DFT results

| crystal | symmetry | system | functional | remark | result |
|---|---|---|---|---|---|
| TiW4 | R-3m | (0001) surface, 4.6 Å film | DFT (PBE) | - | average nearest-neighbour interatomic distance 2.495 Å; separation of the film's two opposite outermost atomic planes 3.183 Å; shortest interatomic contact 2.438 Å |
| Li2TaNbO6 | R3 | - | PET-OMat-S+D3(BJ) (machine-learned potential) | - | mean atomic volume 10.6 Å3/atom |
| scandium mononitride | R-3m | O_N, 12.5% O doping, +2% biaxial strain in the (111) plane | DFT (PBE) | - | a 3.259 Å; lattice constant c 7.716 Å; average distance from the dopant site to its 6 nearest neighbors 2.310 Å; atomic volume change ΔΩ/Ω0 -0.315 % |
| perovskite barium zirconium sulfide | Pnma | V_S^0 (next to 1 Zr), calculated in a cell of 40 atoms | r2SCAN meta-GGA | doubtful: the moment doesn't fit the electron count, so bands are partly filled on this k-mesh | total spin magnetic moment of the cell 1.093 μB; maximum site-projected spin moment 0.144 μB |
| Cd3S2Se | P3m1 | S_i^0, calculated in a cell of 36 atoms | DFT (PBEsol) | - | largest displacement of a host atom 1.139 Å |
| Ir-Cu-Al compound IrCuAl2 | Pmmm | with -3% equibiaxial strain applied parallel to (100) | r2SCAN meta-GGA | - | electronic DOS in a window of about ±0.4 eV centered on the Fermi energy 0.279 states/eV per atom |
| Ta-Nb-Mo-Al compound TaNbMo2Al12 | Pmmm | W_Mo, 1 out of 4 | r2SCAN meta-GGA | - | substitution energy E_sub 0.45 eV |
| P | - | sheet | DFT (PBEsol) | - | electron affinity (EA) 4.28 eV |